Simulation summary

crystal & symmetry & system & functional & remark & result \\
\hline
CrFe2 & - & (10-10) film, about 10 Å thick ({211} on the underlying cubic axes), with Mn for the outermost Fe & r²SCAN & doubtful & density of states within about 0.2 eV of the Fermi energy 0.728 states/eV per atom; spin polarization near E_F 14.93 %; maximum site-projected spin moment 3.217 μ_B \\
GeSiW & - & (100)-oriented slab, thickness ≈ 8 Å, C substituted for the outermost Ge & PBEsol & - & density of states within about 0.2 eV of the Fermi energy 0.468 states/eV per atom \\
MoSi2 & - & (001) film, about 8 Å thick & rSCAN & - & density of states within about 0.2 eV of the Fermi energy 0.376 states/eV per atom \\
Pd4Se (palladium selenide) & P-42_1c & (0 0 1) facet, film 11.3 angstroms in thickness & PBE & - & density of states within about 0.2 eV of the Fermi energy 0.634 states/eV per atom \\
HfTiSi4 (hafnium titanium silicide) & Amm2 & (0 1 0) facet, film 3.6 angstroms in thickness & r²SCAN & - & density of states within about 0.2 eV of the Fermi energy 0.705 states/eV per atom \\
Ni-Al compound NiAl2 & C2/m & - & PBEsol & - & density of states within about 0.2 eV of the Fermi energy 0.339 states/eV per atom \\
WIrO4 & Cmmm & (100) surface, 9.8 Å film & PBEsol & - & density of states within about 0.2 eV of the Fermi energy 0.585 states/eV per atom \\
MoReS4 (molybdenum rhenium sulfide) & Pm & free-standing 2D crystal, N = 2 layers & PBE & doubtful: the k-mesh, or the interpolation on it, may be too coarse & density of states within about 0.2 eV of the Fermi energy 0.494 states/eV per atom \\
PdTe2 (palladium telluride) & - & (10-10)-oriented slab, thickness ≈ 10 Å, Se substituted for the outermost Te & PBE & - & density of states within about 0.2 eV of the Fermi energy 0.315 states/eV per atom \\
Ni-Fe compound NiFe & - & (110)-oriented slab, t_film ≈ 9 Å, surface ∥ parent {100}_cubic, outermost Fe → Mn & PBEsol & - & density of states within about 0.2 eV of the Fermi energy 0.896 states/eV per atom; spin polarization near E_F -35.06 %; maximum site-projected spin moment 3.716 μ_B \\
RuIrO4 (ruthenium iridium oxide) & Cmmm & (0 1 0) facet, film 12.6 angstroms in thickness & LDA & - & density of states within about 0.2 eV of the Fermi energy 0.555 states/eV per atom \\
PtNiGe (platinum nickel germanide) & Pmmn & (0 1 0) facet, film 11.0 angstroms in thickness & r²SCAN & - & density of states within about 0.2 eV of the Fermi energy 0.541 states/eV per atom \\
Fe-Co compound Fe5Co & Cmmm & (0 1 0) facet, film 4.0 angstroms in thickness & PBE & - & density of states within about 0.2 eV of the Fermi energy 1.053 states/eV per atom; spin polarization near E_F -57.17 %; maximum site-projected spin moment 2.722 μ_B \\
Ag-Co-Sn compound Ag2CoSn & P4/nmm & (1 0 0) facet, film 6.1 angstroms in thickness & optB88-vdW & - & density of states within about 0.2 eV of the Fermi energy 0.888 states/eV per atom \\
TiSiGe & F222 & - & r²SCAN & - & density of states within about 0.2 eV of the Fermi energy 0.345 states/eV per atom \\
(0001) hcp Li surface & P6_3/mmc & film 15.0 angstroms in thickness & PBEsol & - & density of states within about 0.2 eV of the Fermi energy 0.515 states/eV per atom \\
PtCuAl3 & P3m1 & (11-20) surface, 8.5 Å film & PBEsol & - & density of states within about 0.2 eV of the Fermi energy 0.295 states/eV per atom \\
(0 0 1) η-AuSn4 surface & Ccce & film 6.6 angstroms in thickness & PBE & - & density of states within about 0.2 eV of the Fermi energy 0.427 states/eV per atom \\
NbSnS4 (niobium tin sulfide) & P2/m & free-standing 2D crystal, 1-layer & PBE+D3(BJ) & - & density of states within about 0.2 eV of the Fermi energy 0.452 states/eV per atom \\
Ce2BiO2 (cerium bismuth oxide) & I4/mmm & (1 0 1) facet, film 3.8 angstroms in thickness & PBEsol & doubtful & density of states within about 0.2 eV of the Fermi energy 2.165 states/eV per atom \\
TaNbC2 & P4/mmm & - & LDA & - & density of states within about 0.2 eV of the Fermi energy 0.330 states/eV per atom; average v_F 8.760 10⁵ m/s; Voigt–Reuss–Hill shear modulus 254.2 GPa; VRH Young's modulus 613.7 GPa; C11 667.6 GPa; C12 263.4 GPa \\
TiNbAlC (titanium niobium aluminum carbide) & P-6m2 & (11-20) facet, film 7.6 angstroms in thickness & PBE & - & density of states within about 0.2 eV of the Fermi energy 0.586 states/eV per atom \\
MnP-type NiSi & Pnma & (100) surface, 5.1 Å film & WC & - & density of states within about 0.2 eV of the Fermi energy 0.735 states/eV per atom \\
Ta2Te (tantalum telluride) & P4/nmm & free-standing 2D crystal, 1-layer & LDA & - & density of states within about 0.2 eV of the Fermi energy 0.752 states/eV per atom \\